Simulation summary

crystal; system; method; remark; result
bare, unpassivated (-111) surface of the monoclinic polymorph of HfO2; "surface O atom (bonded to 3 Hf, and to Zr of the adsorbate; 0.6 Å below the adsorbate-free surface's top heavy atom) beside the adsorbed product of the step ZrCp(NMe2)3 → Zr(C5H5)(NMe2)2* + NMe2*, adsorbed at a surface density of 0.76 × 10¹⁴ per cm²"; r2SCAN ΔSCF on r2SCAN+rVV10 geometries; "its lab check passed, but had no case like this; the product may have lower forms"; "core-level O 1s binding energy (from the vacuum level of the adsorbate-free surface, calibrated to one measured line) 535.40 eV; core-level O 1s binding-energy shift (relative to the substrate's own line) -0.09 eV; initial-state part of the O 1s shift (relative to the substrate's own line) -0.03 eV; final-state (screening) part of the O 1s shift (relative to the substrate's own line) -0.06 eV"
amorphous SiO2 with 4.1 OH per nm²; "surface O atom (bonded to Si, and to Si of the adsorbate; 0.3 Å below the adsorbate-free surface's top heavy atom; one of 2 alike) beside the adsorbed product of the step O-H* + O-SiI3* → (O)2SiI2* + HI (earlier: SiI4 binds at O-H and loses I as HI), coverage 0.69 per nm²"; PBEsol ΔSCF on r2SCAN+rVV10 geometries; "its lab check passed, but had no case like this; one small patch, and a learned potential made the glass; the surface is metastable, as it has a lower form; the product may have lower forms"; "core-level O 1s binding energy (from the vacuum level of the adsorbate-free surface, calibrated to one measured line) 538.24 eV; core-level O 1s binding-energy shift (relative to the substrate's own line) 0.07 eV"